DFT results

We ran r2SCAN+U on huntite-type LaFe3(BO3)4 and found that its pressure coefficient of the band gap dE_g/dP is 18.0 meV/GPa, its theoretical V(dE_g/dV) is -2.97 eV, its theoretical rate of change of the minimum vertical gap with the natural logarithm of volume is -3.09 eV, its d ln M/d ln V is 0.04 and its K is 165 GPa.

We ran r2SCAN+rVV10 on CH8BLiN2O (C2/c, no. 15) and found that its pressure coefficient of the band gap dE_g/dP is -153 meV/GPa, its theoretical V(dE_g/dV) is 1.94 eV, its theoretical rate of change of the minimum vertical gap with the natural logarithm of volume is 2.24 eV and its K is 12.7 GPa.

We ran r²SCAN on Gd3Lu5O12 (P1) and found that its pressure coefficient of the band gap dE_g/dP is 8.8 meV/GPa, its theoretical V(dE_g/dV) is -1.36 eV, its theoretical rate of change of the minimum vertical gap with the natural logarithm of volume is -1.53 eV, its d ln M/d ln V is 0.02 and its K is 154 GPa.

We ran r²SCAN on Ta9VO25 (I-4) and found that its pressure coefficient of the band gap dE_g/dP is 20.8 meV/GPa, its theoretical V(dE_g/dV) is -3.85 eV and its K is 185 GPa.

When W2OF8 (P1) is calculated with r2SCAN+U+rVV10, the pressure coefficient of the band gap dE_g/dP is -45.7 meV/GPa, the theoretical V(dE_g/dV) is 0.97 eV, the theoretical rate of change of the minimum vertical gap with the natural logarithm of volume is 0.69 eV, the d ln M/d ln V is 0.06 and the K is 21.3 GPa.

We ran r²SCAN on Ca4N2S (Cmcm) and found that its pressure coefficient of the band gap dE_g/dP is 13.1 meV/GPa, its theoretical V(dE_g/dV) is -0.93 eV, its theoretical rate of change of the minimum vertical gap with the natural logarithm of volume is -1.38 eV and its K is 71.5 GPa.

We ran r²SCAN on monoclinic CuF2 and found that its pressure coefficient of the band gap dE_g/dP is -35.4 meV/GPa, its theoretical V(dE_g/dV) is 2.85 eV, its theoretical rate of change of the minimum vertical gap with the natural logarithm of volume is 2.50 eV, its d ln M/d ln V is 0.06 and its K is 80.6 GPa.

We ran r²SCAN on ScGaO3 (C2/c, no. 15) and found that its pressure coefficient of the band gap dE_g/dP is 34.5 meV/GPa, its theoretical V(dE_g/dV) is -5.73 eV, its theoretical rate of change of the minimum vertical gap with the natural logarithm of volume is -5.57 eV and its K is 166 GPa.

We ran r²SCAN on Ba2P6O17 (P2_1, no. 4) and found that its pressure coefficient of the band gap dE_g/dP is 75.3 meV/GPa, its theoretical V(dE_g/dV) is -2.43 eV, its theoretical rate of change of the minimum vertical gap with the natural logarithm of volume is -2.43 eV and its K is 32.3 GPa.

When CaTeO4 (P21/c) is calculated with r²SCAN, the pressure coefficient of the band gap dE_g/dP is 60.1 meV/GPa, the theoretical V(dE_g/dV) is -6.11 eV, the theoretical rate of change of the minimum vertical gap with the natural logarithm of volume is -7.87 eV and the K is 102 GPa.

When BaZnOS (Pca2_1, no. 29) is calculated with r²SCAN, the pressure coefficient of the band gap dE_g/dP is 32.3 meV/GPa, the theoretical V(dE_g/dV) is -1.35 eV, the theoretical rate of change of the minimum vertical gap with the natural logarithm of volume is -1.35 eV and the K is 41.8 GPa.

When PrEuCuS3 (Pnma, no. 62) is calculated with r²SCAN (remark: 4f levels left out; 4f moments left out), the pressure coefficient of the band gap dE_g/dP is -2.4 meV/GPa, the theoretical V(dE_g/dV) is 0.17 eV, the theoretical rate of change of the minimum vertical gap with the natural logarithm of volume is 0.15 eV, the d ln M/d ln V is 0.05 and the K is 71.1 GPa.

When Ba2CrO4 (P2_1/c, no. 14) is calculated with r2SCAN+U, the pressure coefficient of the band gap dE_g/dP is -30.9 meV/GPa, the theoretical V(dE_g/dV) is 1.92 eV, the theoretical rate of change of the minimum vertical gap with the natural logarithm of volume is 1.80 eV, the d ln M/d ln V is 0.07 and the K is 62.1 GPa.

We ran r²SCAN on Sr2BiSbO6 (C2/m, no. 12) and found that its pressure coefficient of the band gap dE_g/dP is 24.1 meV/GPa, its theoretical V(dE_g/dV) is -3.23 eV, its theoretical rate of change of the minimum vertical gap with the natural logarithm of volume is -3.89 eV and its K is 134 GPa.

When scheelite-type SrZnF4 is calculated with r²SCAN, the pressure coefficient of the band gap dE_g/dP is 58.3 meV/GPa, the theoretical V(dE_g/dV) is -3.84 eV, the theoretical rate of change of the minimum vertical gap with the natural logarithm of volume is -3.84 eV and the K is 65.9 GPa.

We ran r²SCAN on ErBi2O4Cl (P4/mmm, no. 123) (remark: 4f levels left out) and found that its pressure coefficient of the band gap dE_g/dP is -19.6 meV/GPa, its theoretical V(dE_g/dV) is 1.39 eV, its theoretical rate of change of the minimum vertical gap with the natural logarithm of volume is 2.16 eV and its K is 71.2 GPa.

We ran r²SCAN on Cu2Al2Se3S (C2, no. 5) and found that its pressure coefficient of the band gap dE_g/dP is 68.8 meV/GPa, its theoretical V(dE_g/dV) is -5.21 eV, its theoretical rate of change of the minimum vertical gap with the natural logarithm of volume is -5.21 eV and its K is 75.7 GPa.

When Pb2CdTeO6 (C2/c, no. 15) is calculated with r²SCAN, the pressure coefficient of the band gap dE_g/dP is 34.9 meV/GPa, the theoretical V(dE_g/dV) is -3.87 eV, the theoretical rate of change of the minimum vertical gap with the natural logarithm of volume is -5.42 eV and the K is 111 GPa.

We ran r²SCAN on CrVS3 (R-3, no. 148) and found that its pressure coefficient of the band gap dE_g/dP is -11.6 meV/GPa, its theoretical V(dE_g/dV) is 1.10 eV, its theoretical rate of change of the minimum vertical gap with the natural logarithm of volume is 1.10 eV, its d ln M/d ln V is 0.56 and its K is 94.8 GPa.

We ran r2SCAN+rVV10 on C7H6N4NiS2 (P2_1/c, no. 14) and found that its pressure coefficient of the band gap dE_g/dP is 49.5 meV/GPa, its theoretical V(dE_g/dV) is -0.80 eV, its d ln M/d ln V is -0.02 and its K is 16.2 GPa.

When BaCaPtO3 (C2/m, no. 12) is calculated with r²SCAN, the pressure coefficient of the band gap dE_g/dP is 8.5 meV/GPa, the theoretical V(dE_g/dV) is -0.88 eV, the theoretical rate of change of the minimum vertical gap with the natural logarithm of volume is 0.81 eV and the K is 104 GPa.

We ran r2SCAN+U+rVV10 on C2H7MnO8P (P2_1/c, no. 14) and found that its pressure coefficient of the band gap dE_g/dP is -87.8 meV/GPa, its theoretical V(dE_g/dV) is 3.44 eV, its theoretical rate of change of the minimum vertical gap with the natural logarithm of volume is 3.41 eV, its d ln M/d ln V is 0.01 and its K is 39.2 GPa.

We ran r2SCAN+rVV10 on ZnAl2Te4 (P-42m) and found that its pressure coefficient of the band gap dE_g/dP is -48.3 meV/GPa, its theoretical V(dE_g/dV) is 1.98 eV, its theoretical rate of change of the minimum vertical gap with the natural logarithm of volume is 1.88 eV and its K is 41.0 GPa.

We ran r2SCAN+U on YCrTaO6 (P-31c, no. 163) and found that its pressure coefficient of the band gap dE_g/dP is 4.7 meV/GPa, its theoretical V(dE_g/dV) is -0.78 eV, its theoretical rate of change of the minimum vertical gap with the natural logarithm of volume is 0.04 eV, its d ln M/d ln V is 0.35 and its K is 165 GPa.